HSE06-D3(BJ)//r²SCAN+rVV10 with a ωB97M-V cluster correction gives the etch step (*Ge)2GeF2 + HF(g) + H2O(g) → (*Ge)GeF3 + *GeH + H2O(g) (HF breaking the Ge-Ge back bond, with H2O as the proton's relay; once the site has reacted with 1 HF) on Ge(111), with one H on each top Ge atom (1.25 nm² cell) (remark: r2SCAN+rVV10 missed its lab check on barriers; a lower path may exist) an Ea (from the adsorbed state) of 2.23 eV, a TS energy relative to isolated reactants of 1.34 eV and a reverse activation energy relative to the adsorbed products of 1.62 eV.
r²SCAN on HSE06 geometries gives a Na substitutional on Mg adjacent to a Li substitutional on Mg in cubic magnesium oxide (Fm-3m) (charge 0, spin 1, about C2v symmetry, nucleus: Na with 6 O at 2.20 to 2.27 Å, part of the defect, 2.27 Å from the atom with the most spin) (remark: HSE06, which gave the structure, may spread the hole too far; the isotropic part lacks core polarization) an a_iso(²³Na) of -4.10 MHz and a b(²³Na) [A∥ = a + 2b] of -0.61 MHz.
B3LYP-D4/C-PCM gives the third transition state in the aqueous cleavage of the Si-N bond of Si(SiH3)3-NHSiH3 (a cluster model of silicon-rich nitride) by F⁻ (3 further explicit waters, etchant at 1 mol/L, associative path; at this point: Si-N breaks) (remark: the vibrations don't confirm a saddle) a Si–N distance to the leaving group of 2.665 Å and an imaginary frequency (absolute value) of 18 1/cm.
rev-vdW-DF2//r²SCAN+rVV10 predicts that the reaction O-H* + SiMe2(OMe)2 → O-SiMe2(OMe)* + MeOH (first ligand exchange) on hydroxylated α-Al2O3(0001), with 15.3 bridging OH per nm² (in-plane supercell area of 1.37 nm²) (remark: not checked against measurements) has a pre-reaction adsorption energy (negative = energetically favorable) of -0.76 eV, a reaction energy from separated reactants to separated products of -0.08 eV, a ΔE_rxn (separated reactants → separated products, best site found) of -0.21 eV, an energy change on going from infinitely separated reactants to surface-bound products, before any desorb of -0.76 eV and a desorption energy of the gaseous byproduct of 0.68 eV.
r2SCAN meta-GGA predicts that a Zn atom (bonded to 3 O and 1 H; to 4 O without the defect; 1.72 Å from the defect) at interstitial H (charge -1; as H on metal; nearest metals Zn at 1.6 Å, Zn at 1.7 Å, Zn at 3.1 Å, Zn at 3.5 Å and Ga at 3.5 Å) in amorphous Ga-Zn mixed oxide with a molar Ga-to-Zn ratio of 1:5 (remark: not checked against measurements; a learned potential made the glass; usually not the lowest form at this charge; includes a lasting rearrangement of the glass; without the cell's charged background, about 0.2 eV higher per unit of positive charge; with the core hole its sign may differ) has an initial-state Zn 1s core-level shift (CLS) from the mean Zn binding energy in the defect-free film of 0.17 eV and a Zn 1s binding energy shift without final-state effects, relative to the same atom in the absence of the defect of 0.01 eV.
ωB97X-D3(BJ) gives an intermediate of the gas-phase ligand exchange NiH(tmeda)Cl + BH3 → NiH2(tmeda) + BH2Cl (triplet, with both the old and the new bonds; tmeda: tetramethylethylenediamine) a length of the Ni–Cl bond that is cleaved in the reaction of 2.38 Å, a MBO(Ni–Cl) for the bond broken during the reaction of 0.42, a length of the B–H bond that is cleaved in the reaction of 1.25 Å, a MBO(B–H) for the bond broken during the reaction of 0.73, a distance between the Ni and H atoms that become bonded in the reaction of 1.83 Å and a Ni-H MBO (bond formed on reaction) of 0.23.
r²SCAN on HSE06 geometries gives a N substitutional on O adjacent to a La substitutional on Zr in baddeleyite (zirconia) (charge -1, spin 1/2, on the O site with 4 Zr at a mean 2.21 Å, about C1 symmetry, nucleus: Zr with 6 O at 2.05 to 2.36 Å and 1 N at 2.19 Å, 2.19 Å from the atom with the most spin) (remark: this charge is never the stable one) a quadrupole interaction constant eQV_zz/h for zirconium-91 of -30.1 MHz and a net unpaired spin inside the atomic Voronoi polyhedron of -0.005 electrons.
HSE06 on r²SCAN geometries predicts that the P-4m2 phase of InAlP2 with tin substituted for 6.25% of its aluminum atoms (6.8×10²⁰ dopants per cm³) (atomically ordered alloy, neutral dopants on a regular lattice, r2SCAN cell of the dopant-free crystal, SOC off) (remark: not checked against measurements) has a Sn character of the CBM of 3.4 % and an Ec(minority spin) − Ec(majority spin) of 0.020 eV.
optB86b-vdW on r²SCAN geometries predicts that Ag diffusing by the vacancy mechanism in cubic gold (Fm-3m) (on the Au sublattice, in a pair with one Au vacancy) (remark: not checked against measurements) has a migration barrier in all three dimensions of 0.60 eV, an E_saddle,max (solute hops) − E_min (solute–vacancy pair) of 0.60 eV and a solute–vacancy binding enthalpy at 0 K (positive when the pair is bound) of -0.01 eV.
DFT (PBEsol) predicts that the band of the bend of CH bonded to two C and Ru (the 5th highest in wavenumber of 6 such; 2 modes per cell) at the reacting site after the step O-H* + RuCpEt(CO)2 → O-Ru(C5H5)(CO)2* + C2H6 on α-cristobalite SiO2(101) with a single-silanol density of 4.9 nm⁻² (in-plane cell area of 1.6 nm²) (remark: not checked against measurements; the product may have lower forms) has an infrared intensity per cell for polarization perpendicular to the surface of 1.2 km/mol.
harmonic transition-state theory on r²SCAN+rVV10//rev-vdW-DF2 predicts that the reaction EtCpH* → (EtCp)* + H* on Si-terminated NiSi2(111) precovered with 13.0 Si per nm² (1.15 nm² cell, EtCpH: 1-ethylcyclopentadiene) (remark: the same calculation in rev-vdW-DF2 missed its lab check on clean surfaces' barriers; the surface itself rearranges; the barrier may be too high, as the path starts above the reactants' lowest state) has a log10(kf/s⁻¹) at 200 °C of -0.2, a log10(kf/s⁻¹) at 300 °C of 2.4 and a log10(kf/s⁻¹) at 400 °C of 4.2.
r²SCAN ΔSCF on HSE06 geometries predicts that an O atom (bonded to 2 Si at 1.64 to 1.66 Å with an angle of 137°; 1.7 Å from the defect's centre; 1.9 Å into the amorphous SiO2 from the interface) at a Si dangling bond (backed by two O and one Si) (charge 0; spin moment 1 μB; 1.4 Å into the amorphous SiO2 from the interface) in a stack of SiO2/Si(111) (remark: atoms' shifts narrowly missed their lab check; one small model of the interface; the mean of any spin-split line) has a ΔBE (O 1s, same atom, with defect minus without) of -0.16 eV.
optB88-vdW//rev-vdW-DF2 gives the reaction Co(tmeda)Cl2* → Co(CH3N(CH2)CH2CH2N(CH3)CH3)Cl2* + H* on Co/Si-terminated CoSi(100) precovered with 6.4 Cl per nm² (1.56 nm² cell, tmeda: tetramethylethylenediamine) (remark: the same calculation in rev-vdW-DF2 missed its lab check on clean surfaces' barriers; the barrier may be too low, as DFT didn't follow the whole path; the clean surface was searched harder than the layer; it binds differently on the clean surface) a TS energy shift, covered minus clean surface, gas-referenced of 2.35 eV.
r2SCAN meta-GGA predicts that a near-interface H_i at the GaAs(110)/HfO2 interface (0.0 Å into the GaAs from interface 2, the lower (110) face of GaAs against HfO2, bonded to 1 H at charge +1, bonded to 1 Hf at charge -1) (remark: one site in one model; shallow levels aren't counted; the defect moves or rebonds away from this site) has an equilibrium trap charge state with the Fermi level at Ev of GaAs of 1 e and a q (EF at GaAs CBM) of -1 e.
LC-ωPBE-D3(BJ)/SMD//B3LYP-D4 gives the aqueous cleavage of the Si-C bond of SiF3-CH=CH2 (a cluster model of a low-k film, as made or after a plasma) by acid hydrolysis with H3O⁺ (explicit solvation by 3 further H2O, 1 mol dm⁻³ etchant, by an associative mechanism) (remark: this method missed its lab check; the change with temperature is unreliable; probably too high, as the hydronium must stay beside the bond) a decadic logarithm of the Eyring–Polanyi rate per bond in s⁻¹ at 80 °C with etchant at 1 mol dm⁻³ of -10.6 and a decadic logarithm of the Eyring–Polanyi rate per bond in s⁻¹ at 160 °C with etchant at 1 mol dm⁻³ of -8.3.
DFT (PBEsol) gives diffusion of the interstitial B along the Σ3 (112)[1-10] symmetric tilt grain boundary in CsCl-type NiAl (remark: not checked against measurements) a diffusion barrier along [1-10] of 1.47 eV, a diffusion barrier along [11-1] of 1.75 eV, a lowest-direction migration energy relative to bulk of 1.32 eV and a migration barrier in the easiest direction minus the bulk's, plus the segregation energy of -0.50 eV.
r2SCAN meta-GGA predicts that a C interstitial in hexagonal rhenium (P63/mmc) (ground-state configuration, C adjacent to 6 Re) (remark: rough, from a coarse k-mesh) has a V_rel of 6.5 Å^3.
DD-r²SCAN predicts that an O substitutional on C adjacent to a N substitutional on C in 4H-silicon carbide (hexagonal and quasi-cubic C sites, net spin 0 μB at charge +1 and 1 μB at charge 0, metastable configuration at charge +1) (remark: one charge is never the lowest (negative U); other motions may carry the capture; the carrier changes its orbital on the way; from an extrapolated curve; such barriers missed their lab check, and real ones can be far lower) has a Marcus barrier height for hole trapping at the defect with charge 0 of 1.01 eV.
HSE06 hybrid DFT gives an Al substitutional on Ge adjacent to an Al substitutional on Ge in rutile germanium dioxide (global-minimum configuration found for each charge state) (remark: the pair may not be bound; not checked against measurements) a trap level Et − Ev (-1/-2) of 0.86 eV, a pressure coefficient of the energy separation from the VBM up to the (-1/-2) level of 4 meV/GPa and a pressure coefficient of the depth of the (-1/-2) charge transition level below the conduction band edge of 48 meV/GPa.
r2SCAN meta-GGA gives Cl substituting for Si at the Σ5 (310)[001] symmetric tilt grain boundary in fluorite CoSi2 (substituting for Si 0.2 Å from the boundary plane, one solute atom per 0.89 nm²) (remark: not checked against measurements) an E_seg relative to a substitutional site in bulk CoSi2 (negative if bound) of -0.71 eV.
r²SCAN molecular dynamics gives the antimony recoil atom in cubic gallium antimonide (F-43m) ([0.17 -1 0.01] recoil in a 144-atom cell at 0 K, 4-fold Ga coordination, launched 48° from the vector to a bonded neighbour, initial line of flight passing 1.8 Å from the Ga atom 4.8 Å ahead) a greatest distance of the primary recoil atom from its original site for an initial kinetic energy of 6.91 eV of 1.87 Å, a greatest distance of the primary recoil atom from its original site for an initial kinetic energy of 8.29 eV of 2.32 Å, a greatest distance of the primary recoil atom from its original site for an initial kinetic energy of 9.95 eV of 3.00 Å, a greatest distance of the primary recoil atom from its original site for an initial kinetic energy of 11.9 eV of 3.41 Å, a greatest distance of the primary recoil atom from its original site for an initial kinetic energy of 14.3 eV of 3.96 Å and a greatest distance of the primary recoil atom from its original site for an initial kinetic energy of 15.7 eV of 4.68 Å.
r²SCAN with semicore states gives an O atom (bonded to 1 In and 2 Ga at 1.85 to 2.07 Å) in amorphous oxide with a metal composition of In:Ga:Zn = 1:2:1 (undefected host, quenched structure no. 6) (remark: such values missed their lab check; a learned potential made the glass) an oxygen-17 quadrupolar coupling C_Q of 5.93 MHz.
HSE06 hybrid DFT gives an N vacancy near the heterointerface of Al0.5Ga0.5N grown pseudomorphically on GaN(0001) (4.2 Å into the GaN from interface 1, the Ga face, (0001), of GaN against Al0.5Ga0.5N, at a site bonded to 4 Ga, Fermi level at the VBM of GaN, against N2 molecules) (remark: one site in one model; not checked against measurements) a ΔHf (q = +3) of 0.14 eV, a ΔHf (q = +2) of 0.65 eV, a ΔHf (q = +1) of 1.07 eV, a ΔHf (q = 0) of 4.18 eV and a ΔHf (q = -1) of 7.34 eV.
ωB97X-D3(BJ) predicts that gas-phase ligand exchange between GeCl4 and SiF4 to form GeCl3F and SiClF3 has a molar activation entropy from infinitely separated reactants along the singlet reaction path at 1 bar and 298 K of -152.7 J/(mol K) and a vibrational zero-point component of Δ‡H on the singlet PES referenced to the separated reactants of 1.5 kJ/mol.